First-principles data

Within DFT-PBEsol, Li2PtPdZn4 [R-3m] (-3% uniaxial strain along [11-20], other dimensions held) is found to have a near-Fermi-level density of states (DOS, window half-width ≈ 0.2 eV) of 0.290 states/eV per atom, a strain-induced change in total energy of 8.750 meV per atom and a longitudinal stress in uniaxial tension (+) or compression (−) of -6.806 GPa.
Within DFT-PBEsol, Cu5NiSn2 [No. 6] (+0.8% uniaxial strain along [001]) is found to have a near-Fermi-level density of states (DOS, window half-width ≈ 0.2 eV) of 0.346 states/eV per atom, a strain-induced change in total energy of 0.340 meV per atom and a longitudinal stress in uniaxial tension (+) or compression (−) of 1.004 GPa.
CuNiAl [No. 47] was studied in DFT-PBE, where its near-Fermi-level density of states (DOS, window half-width ≈ 0.2 eV) equals 0.427 states/eV per atom and its mean carrier speed at the Fermi energy equals 6.272 10⁵ m/s.
Within rev-vdW-DF2, Hg2SSe [No. 38] is found to have a near-Fermi-level density of states (DOS, window half-width ≈ 0.2 eV) of 0.386 states/eV per atom and a mean carrier speed at the Fermi energy of 6.284 10⁵ m/s.
Ag3AlO3 [No. 155] was studied in WC, where its near-Fermi-level density of states (DOS, window half-width ≈ 0.2 eV) equals 0.497 states/eV per atom.
CoCuGe2 [No. 31] (-0.5% biaxial strain in the (100) plane) was studied in DFT-PBE, where its near-Fermi-level density of states (DOS, window half-width ≈ 0.2 eV) equals 0.394 states/eV per atom.
TaNbN2 [C2/m] was studied in DFT-r2SCAN, where its near-Fermi-level density of states (DOS, window half-width ≈ 0.2 eV) equals 0.316 states/eV per atom.
Mo3Al5 [No. 123] was studied in DFT-PBE, where its near-Fermi-level density of states (DOS, window half-width ≈ 0.2 eV) equals 0.707 states/eV per atom.